First-principles data

| Compound | Space group | System | Theory | Remark | Result |
|---|---|---|---|---|---|
| TiAl | P4/mmm | L10 structure, in biaxial tension in (100), equal strains in the plane, free along its normal | r2SCAN | run without spin, though a magnetic state lies lower at the highest stress | stiffness of the softest long-wavelength acoustic wave (at 9% biaxial strain) 15.4 GPa |
| 4H-silicon carbide | P63mc | Cl-for-C substitution next to a vanadium-for-Si substitution, 4H polytype, charge +1, spin 3/2, on the quasi-cubic site of C and the quasi-cubic site of Si, about Cs symmetry, nucleus: Cl with 3 Si at 2.24 to 2.55 Å and 1 V at 2.35 Å, part of the defect, 2.35 Å from the atom with the most spin | PBEsol on HSE06 geometries | the isotropic part lacks core polarization; in a test radical the isotropic part was over 25% off the all-electron value | isotropic ³⁵Cl hyperfine coupling a 33.3 MHz; axial ³⁵Cl hyperfine coupling b (A∥ = a + 2b) 0.47 MHz |
| Al–ligand bond cleavage on Al-terminated Ni2Al3(10-11) (Al(N(CH3)2)F* → AlF* + N(CH3)2*) | - | - | harmonic transition-state theory on rev-vdW-DF2 | this method missed its lab check on barriers | log10 of the forward rate constant in s⁻¹ (200 °C) 4.9; log10 of the forward rate constant in s⁻¹ (300 °C) 6.3; log10 of the forward rate constant in s⁻¹ (400 °C) 7.3; log10 of the backward rate constant in s⁻¹ (300 °C, per site at unit coverages) 4.3 |
| luzonite Ga3AlAs4 | P-43m | Hf_Al center, an ordered alloy | HSE06 | - | distance from the Hf atom to its nearest neighbour, As (charge +1) 2.59 Å; displacement of the Hf atom from the lattice site (charge +1) 0.02 Å; distance from the Hf atom to its nearest neighbour, As (charge 0) 2.60 Å; displacement of the Hf atom from the lattice site (charge 0) 0.01 Å |
| TaCl4–amidinate bond cleavage in gaseous TaCl4(Me-amd), releasing Me-amd | - | Me-amd: N,N'-dimethylacetamidinato | PBE0-D3(BJ)//ωB97X-D3(BJ) | not checked against measurements | bond dissociation energy at 0 K 3.99 eV |
| tetragonal P4mm BaTiO3 (001) grown on a SrO-terminated SrRuO3(001) bottom electrode and capped with a Pt(001) top electrode, in short circuit | - | 17 cation planes thick, ending in TiO2, cubic perovskite SrRuO3 and fcc Pt strained to fit the film, abrupt single-domain model, polarized away from the top interface, reached by spontaneous reversal from the opposite polarity | r2SCAN+rVV10 | not checked against measurements; a band edge is near the Fermi level in r2SCAN+rVV10, so carriers may spill into the film | out-of-plane zero-field polarization of the structure in the film's middle 32.0 μC/cm² |
| Co/Si-terminated CoSi2(110) with adsorbed CH3CH2NHCH3 | - | - | rev-vdW-DF2 | - | zero-point energy change on adsorption 0.08 eV; net Bader charge on the adsorbate 0.10 e; work function change on adsorption (one adsorbate per 1.21 nm²) -0.90 eV; highest harmonic wavenumber of the adsorbate 3303 cm-1 |
| gas-phase protolysis Pt(CH3)2(cod) + CH3CH(CH3)OH → Pt(CH3CH(CH3)O)(CH3)(cod) + CH4 | - | cod: 1,5-cyclooctadiene | ωB97M-V//ωB97X-D3(BJ) | - | Eckart tunneling factor at the highest transition state (100 °C) 4.7; Eckart tunneling factor at the highest transition state (200 °C) 2.4; Eckart tunneling factor at the highest transition state (300 °C) 1.7; Eckart tunneling factor at the highest transition state (400 °C) 1.5 |
| amorphous In-Ga-Zn-O (In:Ga:Zn = 1:1:2) | - | In atom (bonded to 6 O; 3.23 Å from the defect) at an O vacancy with one H 2.1 Å away (charge -1; as H on metal; the missing O was bonded to 1 Ga and 3 Zn; the metals nearest to the vacant site are Ga at 1.5 Å, Zn at 1.7 Å, Zn at 1.8 Å, Zn at 2.0 Å and Zn at 3.3 Å) | HSE06 on r2SCAN geometries | such values missed their lab check, which had only other elements; a learned potential made the glass; it may ionize in a larger cell; metals trap two of the electrons, and in HSE06 such forms are almost never as stable as charge +1 | quadrupole coupling C_Q of ¹¹⁵In 133 MHz |
| Sr and Ti co-doped wurtzite GaN (25% and 25% of cation sites, respectively) | - | stress-free, one quasi-random Ga24Sr12Ti12N48 cell, single domain | PBEsol | not checked against measurements | piezoelectric constant e33 1.22 C/m²; piezoelectric constant e31 -0.34 C/m²; piezoelectric constant e15 -0.27 C/m²; piezoelectric constant e31,f of a clamped film -0.95 C/m² |
| titanium nitride | Fm-3m | decohesion at a (100) layer of boron atoms substituting for nitrogen, 2.79 B per nm² or 1 per 4 primitive cells of the plane, neutral cell, cut between atomic planes 2.12 Å apart, with Ti and N outermost on both sides, with B in the crystal before cleaving | r2SCAN | - | Bader charge of B -1.74 e; shortest B-Ti distance 2.119 Å; expansion normal to the sheet 0.07 Å |
| the aqueous cleavage of the Ge-O bond of Ge(SiH3)3-OH (a cluster model of SiGe) by HF with H3O⁺ | - | 3 further explicit waters, etchant at 1 mol/L, its parts already together, associative path | LC-ωPBE-D3(BJ)/SMD//B3LYP-D4 | this method missed its lab check; no saddle was found, so a constrained structure stands in for it | Gibbs energy of the first transition state relative to the separated reactants (Ge-F forms and H transfer, 25 °C) 32.0 kJ/mol |